Computed values

Crystal  Symmetry  System  Method  Remark  Result
AuSnTb  #186  p-type conduction  r2SCAN + spin-orbit coupling  The undoped crystal's own electrons and holes change the coefficient by 10 μV/K or more up to 10²⁰ per cm³ at 300 K, up to 10²⁰ at 600 K and up to 10²⁰ at 900 K, and the second set's often at heavier doping and lower temperature too. Those values, of which some even have their sign reversed, hang on the overlap, and on giving electrons and holes the same relaxation time. r2SCAN can close a real gap. In the DFT code and without spin-orbit coupling, HSE06 gives these bands no gap  S at carrier concentration 1e+18 cm⁻³ and T = 900 K -20 μV K⁻¹; S at carrier concentration 1e+19 cm⁻³ and T = 900 K -20 μV K⁻¹; S at carrier concentration 1e+20 cm⁻³ and T = 900 K -13 μV K⁻¹; S at carrier concentration 1e+21 cm⁻³ and T = 900 K 22 μV K⁻¹
AsCdGeP  #9  negative charge carriers (e⁻)  r2SCAN + spin-orbit coupling  The undoped crystal's own electrons and holes change the coefficient by 10 μV/K or more up to 10¹⁸ per cm³ at 900 K, and the second set's often at heavier doping and lower temperature too. Those values hang on the gap, and on giving electrons and holes the same relaxation time. r2SCAN usually makes a gap too narrow. HSE06 gives these bands a gap of 1.06 eV  S at carrier concentration 1e+18 cm⁻³ and T = 900 K -303 μV K⁻¹; S at carrier concentration 1e+19 cm⁻³ and T = 900 K -162 μV K⁻¹; S at carrier concentration 1e+20 cm⁻³ and T = 900 K -143 μV K⁻¹